Task: estimate the r²SCAN result for Rh3Ir (Pmm2).
Answer: DOS near E_F (about ±0.4 eV) 1.540 states/eV per atom

Task: estimate the AM05 result for trirutile iron tellurate (remark: not the ground state).
Answer: DOS near E_F (about ±0.4 eV) 0.593 states/eV per atom, degree of spin polarisation around E_F -46.79 % and largest local magnetic moment (spin contribution) 2.703 μ_B
In the lab, it shows an ordered moment of 4.2 μB (tetragonal, for Fe, neutron diffraction).

Task: estimate the LDA result for the (100) surface of Mg2SnSiN4 (I-4) (11.8 Å film).
Answer: electron affinity χ 5.1 eV

Task: estimate the GGA-PBE result for a (001)-oriented surface of titanium monoboride (Pnma) (slab thickness = 6.8 Å).
Answer: surface energy σ 3.1 J m⁻²

Q: What does PBE+D3 give for a 2D slab of germanium phosphide (C2/m) (2L)?
A: The electron effective mass is 0.31 mₑ.

Task: estimate the MACE-MPA-0 (machine-learned potential) result for Cu2SeSO8 (Amm2).
Answer: volume per atom 12 Å3/atom

Task: estimate the GGA-PBEsol result for a neutral Sc_Y center (site 3 of 3) in YScN2 (Cm) (supercell size: 36 atoms).
Answer: avg. 1NN radial relaxation around the defect (+ outward, − inward) -0.068 angstrom and maximum host-atom displacement Δr_max 0.079 angstrom

Q: What does GGA-PBEsol give for the (110) surface of Cs2SiF6 (Fm-3m) (6.3 Å film)?
A: The electron affinity χ is 1.2 eV.

Q: What does GGA-PBE give for a (001)-oriented surface of nickel (slab thickness = 8.7 Å)?
A: The DOS near E_F (about ±0.2 eV) is 1.626 states/eV per atom, the degree of spin polarisation around E_F is -79.55 % and the largest local magnetic moment (spin contribution) is 0.735 μ_B.

Q: What does GGA-PBE give for a film, in (100) orientation, of zirconium oxide (thickness of about 8 Å, with substitution of the outermost O by Se)?
A: The electron affinity χ is 4.6 eV.

Q: What does r²SCAN give for MgMnMo2N4 (P-3m1)?
A: The cell length a is 2.908 angstrom and the unit cell dimension c is 10.97 angstrom.

Task: estimate the HSE06@PBE result for a (010)-oriented surface of Ga5AlAs6 (Cm) (slab thickness = 12.2 Å).
Answer: VBM depth below vacuum 5.3 eV